Relaxed structures from a DFT study of the reaction Ga(C2H5)3(g) → Ga(C2H5)2* + C2H5* (dissociative adsorption; Ga(C2H5)2 goes to the N rest atom and C2H5 to the In adatom) at an adatom and the nearest rest atom (bare In and bare N) on clean InN(000-1)-2×2 with In adatoms

They can include metastable forms and reference structures, such as a clean host or a free molecule. Learned potentials proposed many of the starting structures, and made any amorphous part.

A slab (C6GaH33In51N51), relaxed in r2SCAN+rVV10 with the first 45 atoms held:
142
Lattice="12.2549 0 0 -6.1275 10.6131 0 0 0 30" pbc="T T F"
H 3.659 0.852 6
H 9.687 2.743 6
H -1.092 3.481 6
H -2.468 4.389 6
H 3.56 6.281 6
H 5.036 7.019 6
H 3.659 7.927 6
H -2.567 9.818 6
H -1.092 10.556 6
N 4.085 0 6.337
N -2.042 3.538 6.337
N 4.085 7.075 6.337
H 10.213 0 6.707
H 1.021 1.769 6.707
H 7.149 1.769 6.707
H 4.085 3.538 6.707
H 1.021 5.307 6.707
H 7.149 5.307 6.707
H -2.043 7.075 6.707
H -5.106 8.844 6.707
H 1.021 8.844 6.707
In 4.085 0 8.457
In 10.213 0 8.457
In 1.021 1.769 8.457
In 7.149 1.769 8.457
In -2.042 3.538 8.457
In 4.085 3.538 8.457
In 1.021 5.307 8.457
In 7.149 5.307 8.457
In -2.043 7.075 8.457
In 4.085 7.075 8.457
In -5.106 8.844 8.457
In 1.021 8.844 8.457
N 2.042 0 9.145
N 8.17 0 9.145
N -1.021 1.769 9.145
N 5.106 1.769 9.145
N 2.042 3.538 9.145
N 8.17 3.538 9.145
N -1.021 5.307 9.145
N 5.106 5.307 9.145
N -4.085 7.075 9.145
N 2.042 7.075 9.145
N -1.021 8.844 9.145
N 5.106 8.844 9.145
In 8.177 0.009 11.3
In 5.101 1.764 11.295
In 11.214 1.77 11.306
In 8.18 3.528 11.314
In 2.05 3.551 11.292
In -1.022 5.3 11.295
In 5.093 5.307 11.314
In -4.082 7.084 11.299
In 2.051 7.062 11.314
In -1.037 8.848 11.314
In 5.105 8.843 11.294
In -4.073 10.598 11.306
N 1.02 1.766 11.924
N 7.147 5.304 11.949
N 1.02 8.842 11.937
N 4.087 0.014 12.039
N 7.131 1.771 12.013
N -2.033 3.546 12.036
N 4.088 3.524 12.027
N 1.007 5.302 12.03
N -2.035 7.06 12.013
N 4.094 7.088 12.022
N 7.135 8.849 12.027
N 4.097 10.603 12.03
In 1.021 1.768 14.045
In 7.148 5.306 14.089
In 1.021 8.844 14.075
In 4.104 0.039 14.206
In 7.108 1.771 14.178
In 4.104 3.498 14.193
In -2.019 3.574 14.201
In 0.976 5.303 14.198
In -2.026 7.039 14.179
In 4.107 7.108 14.187
In 7.104 8.846 14.192
In 4.11 10.576 14.198
N 2.023 0.026 14.799
N -0.989 1.769 14.8
N 2.027 3.508 14.798
N 8.171 3.538 14.772
N 5.106 5.302 14.772
N 2.042 7.077 14.758
N 8.167 7.076 14.77
N -1.02 8.841 14.758
N 2.04 10.612 14.755
N 5.112 1.772 15.096
N -1.026 5.31 15.096
N 5.106 8.839 15.096
In 1.993 0.083 16.92
In -0.925 1.767 16.92
In 1.993 3.452 16.919
In 8.126 3.649 16.914
In 5.224 5.285 16.914
In 8.093 6.982 16.912
In 1.971 7.175 16.898
In -0.899 8.853 16.898
In 1.99 10.501 16.897
In 5.113 1.765 17.381
In -1.023 5.313 17.382
In 5.1 8.838 17.381
N 10.136 0.127 17.736
N 1.17 5.306 17.737
N 7.149 5.306 17.683
N 1.021 8.844 17.677
N -2.117 10.483 17.735
N 7.314 1.768 17.77
N 10.149 3.402 17.776
N 3.999 3.658 17.777
N 4.002 6.931 17.769
N -2.126 7.218 17.77
N -4.958 8.856 17.778
N 1.021 1.768 17.862
In 9.179 1.762 18.937
In 3.063 5.318 18.937
In -3.054 8.836 18.937
Ga 1.021 1.768 19.833
H 3.032 0.313 19.938
H 11.011 0.755 19.938
H 1.276 4.235 19.936
H 2.84 3.418 20.449
H -4.587 9.982 20.45
H -1.316 2.518 20.451
C 2.176 0.251 20.623
C -0.869 1.526 20.623
C 1.758 3.527 20.622
C 2.626 0.399 22.07
C 11.288 1.06 22.07
C 1.404 3.846 22.068
H 11.774 0.089 22.186
H 3.225 1.304 22.187
H 0.32 3.906 22.186
H 10.258 0.942 22.417
H 1.813 4.8 22.413
H -2.884 10.178 22.417
H 1.778 0.477 22.751
H -0.475 1.755 22.752
H 1.765 3.075 22.751

A slab (C6GaH33In51N51), relaxed in r2SCAN+rVV10 with the first 45 atoms held:
142
Lattice="12.2549 0 0 -6.1275 10.6131 0 0 0 30" pbc="T T F"
H 3.659 0.852 6
H 9.687 2.743 6
H -1.092 3.481 6
H -2.468 4.389 6
H 3.56 6.281 6
H 5.036 7.019 6
H 3.659 7.927 6
H -2.567 9.818 6
H -1.092 10.556 6
N 4.085 0 6.337
N -2.042 3.538 6.337
N 4.085 7.075 6.337
H 10.213 0 6.707
H 1.021 1.769 6.707
H 7.149 1.769 6.707
H 4.085 3.538 6.707
H 1.021 5.307 6.707
H 7.149 5.307 6.707
H -2.043 7.075 6.707
H -5.106 8.844 6.707
H 1.021 8.844 6.707
In 4.085 0 8.457
In 10.213 0 8.457
In 1.021 1.769 8.457
In 7.149 1.769 8.457
In -2.042 3.538 8.457
In 4.085 3.538 8.457
In 1.021 5.307 8.457
In 7.149 5.307 8.457
In -2.043 7.075 8.457
In 4.085 7.075 8.457
In -5.106 8.844 8.457
In 1.021 8.844 8.457
N 2.042 0 9.145
N 8.17 0 9.145
N -1.021 1.769 9.145
N 5.106 1.769 9.145
N 2.042 3.538 9.145
N 8.17 3.538 9.145
N -1.021 5.307 9.145
N 5.106 5.307 9.145
N -4.085 7.075 9.145
N 2.042 7.075 9.145
N -1.021 8.844 9.145
N 5.106 8.844 9.145
In 8.177 0.007 11.3
In 5.1 1.765 11.295
In 11.215 1.771 11.305
In 8.182 3.527 11.314
In 2.049 3.551 11.293
In -1.022 5.3 11.295
In 5.091 5.308 11.314
In -4.08 7.087 11.3
In 2.05 7.064 11.313
In -1.035 8.847 11.314
In 5.106 8.843 11.295
In -4.075 10.597 11.306
N 1.019 1.766 11.926
N 7.148 5.304 11.937
N 1.02 8.842 11.946
N 4.086 0.012 12.034
N 7.132 1.768 12.011
N -2.031 3.545 12.04
N 4.087 3.523 12.026
N 1.006 5.303 12.029
N -2.033 7.06 12.014
N 4.091 7.09 12.022
N 7.134 8.849 12.031
N 4.097 10.604 12.03
In 1.019 1.768 14.048
In 7.15 5.309 14.074
In 1.02 8.84 14.086
In 4.102 0.036 14.199
In 7.108 1.766 14.175
In 4.102 3.499 14.194
In -2.014 3.572 14.207
In 0.976 5.304 14.196
In -2.022 7.04 14.181
In 4.101 7.112 14.187
In 7.104 8.847 14.2
In 4.113 10.577 14.196
N 2.024 0.029 14.801
N -0.988 1.766 14.816
N 2.023 3.51 14.795
N 8.17 3.538 14.756
N 5.109 5.307 14.752
N -4.085 7.074 14.761
N 2.039 7.073 14.774
N -1.021 8.843 14.768
N 2.045 10.61 14.761
N 5.11 1.766 15.082
N -1.024 5.311 15.104
N 5.101 8.841 15.099
In 1.994 0.086 16.923
In -0.913 1.766 16.94
In 1.995 3.46 16.917
In 8.111 3.657 16.892
In 5.228 5.294 16.892
In 8.101 6.982 16.904
In 1.968 7.162 16.919
In -0.906 8.86 16.912
In 1.992 10.489 16.898
In 5.1 1.77 17.362
In -1.018 5.322 17.39
In 5.109 8.827 17.386
N 7.298 1.767 17.739
N 4.013 3.667 17.722
N 7.148 5.311 17.677
N -4.957 8.848 17.744
N 1.019 8.84 17.682
N 10.144 0.129 17.771
N 10.137 3.404 17.756
N 1.172 5.294 17.779
N 4.004 6.927 17.77
N -2.127 7.222 17.78
N -2.125 10.49 17.763
N 1.03 1.776 17.873
In 9.149 1.772 18.898
In 3.091 5.306 18.948
In -3.061 8.842 18.948
Ga 1.053 1.801 19.847
H -4.776 9.965 19.945
H 3.148 3.21 19.982
H -1.254 4.047 20.158
H 2.945 0.202 20.337
H 1.581 4.163 20.276
H 10.808 1.466 20.364
C 1.89 0.046 20.601
C 2.248 3.344 20.589
C -0.669 2.072 20.875
C -1.086 3.521 21.101
H -0.307 4.062 21.643
H -2.001 3.616 21.696
H -0.552 1.567 21.84
C 2.517 3.306 22.084
C -4.48 10.354 22.073
H 3.17 2.467 22.328
H -5.54 10.172 22.252
H -3.939 9.473 22.429
H 3.002 4.208 22.468
H 1.943 0.576 22.709
H 1.592 3.174 22.65

A slab (C6GaH33In51N51), relaxed in r2SCAN+rVV10 with the first 45 atoms held:
142
Lattice="12.2549 0 0 -6.1275 10.6131 0 0 0 30" pbc="T T F"
H 3.659 0.852 6
H 9.687 2.743 6
H -1.092 3.481 6
H -2.468 4.389 6
H 3.56 6.281 6
H 5.036 7.019 6
H 3.659 7.927 6
H -2.567 9.818 6
H -1.092 10.556 6
N 4.085 0 6.337
N -2.042 3.538 6.337
N 4.085 7.075 6.337
H 10.213 0 6.707
H 1.021 1.769 6.707
H 7.149 1.769 6.707
H 4.085 3.538 6.707
H 1.021 5.307 6.707
H 7.149 5.307 6.707
H -2.043 7.075 6.707
H -5.106 8.844 6.707
H 1.021 8.844 6.707
In 4.085 0 8.457
In 10.213 0 8.457
In 1.021 1.769 8.457
In 7.149 1.769 8.457
In -2.042 3.538 8.457
In 4.085 3.538 8.457
In 1.021 5.307 8.457
In 7.149 5.307 8.457
In -2.043 7.075 8.457
In 4.085 7.075 8.457
In -5.106 8.844 8.457
In 1.021 8.844 8.457
N 2.042 0 9.145
N 8.17 0 9.145
N -1.021 1.769 9.145
N 5.106 1.769 9.145
N 2.042 3.538 9.145
N 8.17 3.538 9.145
N -1.021 5.307 9.145
N 5.106 5.307 9.145
N -4.085 7.075 9.145
N 2.042 7.075 9.145
N -1.021 8.844 9.145
N 5.106 8.844 9.145
In 8.173 0.01 11.301
In 5.109 1.765 11.294
In 11.214 1.771 11.307
In 2.051 3.55 11.291
In 8.176 3.524 11.317
In -1.025 5.302 11.292
In 5.093 5.31 11.313
In -4.08 7.081 11.3
In 2.051 7.068 11.315
In -1.032 8.846 11.314
In 5.102 8.841 11.293
In -4.073 10.599 11.305
N 1.02 1.767 11.925
N 7.146 5.303 11.95
N 4.091 0.013 12.029
N 7.132 1.768 12.032
N -2.034 3.549 12.03
N 4.091 3.523 12.021
N 1.007 5.304 12.019
N -2.033 7.062 12.018
N 4.093 7.088 12.03
N 1.02 8.843 11.954
N 7.134 8.847 12.019
N 4.094 10.601 12.022
In 1.014 1.768 14.049
In 7.15 5.294 14.092
In 1.027 8.858 14.097
In 4.114 0.044 14.19
In 7.117 1.766 14.209
In 4.112 3.492 14.184
In -2.027 3.579 14.194
In 0.971 5.311 14.18
In -2.02 7.043 14.185
In 4.108 7.109 14.197
In 7.099 8.84 14.181
In 4.1 10.572 14.188
N 2.032 0.019 14.77
N -0.999 1.769 14.775
N 2.03 3.518 14.774
N 8.172 3.541 14.785
N 5.103 5.299 14.779
N 2.039 7.074 14.767
N 8.167 7.074 14.759
N -1.021 8.849 14.777
N 2.05 10.609 14.799
N 5.102 1.769 15.106
N -1.02 5.309 15.094
N 5.107 8.845 15.096
In 2.006 0.052 16.879
In -1.022 1.774 16.894
In 1.998 3.485 16.882
In 8.132 3.608 16.945
In 5.237 5.289 16.918
In 8.092 6.958 16.896
In 1.968 7.196 16.903
In -0.886 8.862 16.916
In 2.019 10.546 16.966
In 5.166 1.765 17.406
In -1.054 5.282 17.382
In 5.085 8.876 17.389
N 1.007 1.762 17.713
N 7.155 5.293 17.686
N 4.011 6.949 17.749
N -2.119 7.206 17.747
N 1.031 8.861 17.692
N 10.16 0.156 17.835
N 7.321 1.772 17.788
N 10.143 3.395 17.807
N 3.986 3.653 17.796
N 1.165 5.307 17.764
N -4.956 8.842 17.751
N -2.133 10.493 17.788
In 3.068 5.348 18.908
In -3.057 8.811 18.908
In 9.159 1.797 19.134
Ga 0.891 1.778 19.582
H 0.044 4.167 19.911
H -5.185 9.918 20.088
C 0.351 3.383 20.604
H 2.421 0.101 20.676
C 1.32 0.159 20.657
H 2.373 4.143 21.02
H 7.1 0.506 21.215
H 6.748 2.224 21.169
H -0.535 3.104 21.186
C 8.874 1.77 21.285
C 7.412 1.476 21.607
C 1.438 3.891 21.551
H 9.54 1.016 21.707
H 9.185 2.744 21.667
C 0.748 0.165 22.072
H 11.914 0.24 22.051
H 1.13 4.794 22.085
H 1.728 3.147 22.296
H -5.13 9.866 22.621
H 1.117 1.008 22.66
H 7.235 1.468 22.687
